Simulation summary

r2SCAN+rVV10 run on interstitial O atom close to the interface of amorphous HfO2 with single-layer MoS2, 0.1 Å into the monolayer MoS2 from interface 2, bonded to 3 Hf at charge +2, bonded to 3 Hf at charge -2 (remark: one site in one model; one charge is only metastable; includes a wider rearrangement of the stack; the defect moves or rebonds away from this site; its depth differs with its charge; the same calculation in HSE06 missed its lab check) finished: Et − EV (0/-1, ML MoS2) = 2.19 eV
TASK run on Mo substituting for Si near the interface of amorphous SiO2 on single-layer MoS2, 6.9 Å into the amorphous SiO2 from interface 2, at a site bonded to 4 O (remark: one site in one model; the same calculation in HSE06 missed its lab check) finished: Et − EV (+1/0, ML MoS2) = 0.38 eV